First-principles data

formula  space group  case  method  ionization potential [eV]
ordered SnTe0.25S0.75Se  P3m1, no. 156  ultrathin sheet, 1 layer  PBE+D3(BJ)  5.93
zinc-blende SiGe  F-43m  (110) surface, 4.0 Å film, hydrogen-capped  r2SCAN  5.19